[optB86b-vdW on r2SCAN geometries] Ti in P63/mmc, Si migration by the interstitial mechanism (remark: not checked against measurements; activation energies built on it missed their lab check): migration energy for three-dimensional diffusion = 0.18 eV
[hybrid DFT (HSE06)] hexagonal La2O3 in P-3m1, C migration by the interstitial mechanism, path: the lowest for long-range travel within one plane, charge -2 (remark: not checked against measurements): migration barrier E_m = 1.97 eV
[DFT (r2SCAN)] grain-boundary diffusion of Al vacancies along the Σ3 (112)[1-10] symmetric tilt boundary of CsCl-type RhAl (remark: not checked against measurements): ΔE_m ([1-10]) = 1.83 eV, ΔE_m ([11-1]) = 2.35 eV, migration barrier along the easiest direction, referenced to bulk = -0.39 eV, migration barrier in the easiest direction minus the bulk's, plus the segregation energy = -0.19 eV
[PBEsol on r2SCAN geometries] TiB2 in P6/mmm, W migration by the interstitial mechanism (remark: not checked against measurements): in-plane migration barrier, (001) plane = 2.02 eV, upper bound on the barrier to 3D long-range migration, E_m = 2.62 eV, energy of the true interstitial relative to the lowest-energy configuration, in which it occupies a host site = 1.22 eV, activation energy for migration as a true interstitial, with no stop on a host atom's site = 0.80 eV
[DFT (r2SCAN)] the Al adatom on Al/Cu-terminated C2/m CuAl(100), ideal cut, lowest-energy termination, cell with β = 125° (remark: this method missed its lab check on pure metals' adatoms; this ideal face wouldn't be stable in equilibrium): migration energy E_m for motion along [0-10] = 0.31 eV, total activation energy of diffusion (E_form + E_mig) in the [0-10] direction, stoichiometric crystal at 300 °C = 0.71 eV
[DFT-PBEsol] Al adatom on Al/Au-terminated fluorite AuAl2(110), ideal cut (remark: the same calculation in r2SCAN missed its lab check on pure metals' adatoms; this ideal face wouldn't be stable in equilibrium): migration energy E_m for motion along [-110] = 0.67 eV, E_m (⊥ [-110]) = 1.32 eV
[optB86b-vdW on r2SCAN geometries] WC in P-6m2, #187, vacancy-assisted Ag migration, on C's site, paired with a vacancy of C (remark: not checked against measurements; an upper bound; activation energies built on it missed their lab check): in-plane migration barrier, (001) plane = 3.49 eV, upper bound on the barrier to 3D long-range migration, E_m = 4.99 eV, peak energy of the highest impurity–vacancy exchange step, measured from the most strongly bound impurity–vacancy pair = 1.66 eV
[PBEsol on r2SCAN geometries] Ti2AlN in P63/mmc, Ru migration by the interstitial mechanism (remark: not checked against measurements): in-plane migration barrier, (001) plane = 0.39 eV, upper bound on the barrier to 3D long-range migration, E_m = 7.20 eV, highest saddle-point energy along the Ru diffusion path relative to bulk Ru = 2.14 eV
[HSE06 on r2SCAN geometries] Ti2N in P4_2/mnm, #136, migration of the Ag interstitial (remark: not checked against measurements; a hybrid on so coarse a k-mesh is unreliable in a metal): migration barrier E_m (∥ [001]) = 0.43 eV
[DFT-PBEsol] IrSi in Pnma, #62, Si_Ir–V_Ir defect complex (remark: the same calculation in r2SCAN missed its lab check on diffusion in compounds; the perfect crystal would probably distort at 0 K; a lower path may exist; the crystal distorts easily, so it may depend on the cell): migration energy along a = 3.04 eV, E_m along b = 2.38 eV, migration barrier along the b axis relative to the lowest metastable state on the path = 1.91 eV, migration barrier along c = 2.95 eV
[optB86b-vdW on r2SCAN geometries] MoSi2 in I4/mmm, #139, migration of the Ge interstitial (remark: not checked against measurements; a lower, disordered structure isn't counted): in-plane migration barrier, (001) plane = 0.78 eV, migration energy for three-dimensional diffusion = 2.59 eV
[DFT (r2SCAN)] NiAl in Pm-3m, #221, vacancy-assisted Pt migration, on Ni's site, paired with a vacancy of Ni (remark: not checked against measurements; activation energies built on it missed their lab check): migration energy for three-dimensional diffusion = 3.08 eV, peak energy of the highest impurity–vacancy exchange step, measured from the most strongly bound impurity–vacancy pair = 3.08 eV